Simulation summary

Crystal; Case; Functional; Remark; Result
4H-carborundum; substitutional Al on the Si site adjacent to substitutional vanadium on the Si site, 4H phase, S = 1/2 center at the Si h site and Si k site, net charge -1 e, local symmetry close to Cs; DD-PBE0 on HSE06 geometries; -; "net spin on all the Al atoms 0.00 electrons; net spin on all the C atoms -0.05 electrons; net spin on all the Si atoms 0.07 electrons; net spin on all the V atoms 0.98 electrons"
c-elemental silicon; As_Si–S_Si, charge 0, spin 1/2, about Cs symmetry, nucleus: Si with 4 Si at 2.36 to 2.37 Å, 5.87 Å from the atom with the most spin, mean of 2 alike; DD-PBE0 on HSE06 geometries; the cell is far too small for this state; net spin on the atom (in its Voronoi cell) 0.009 electrons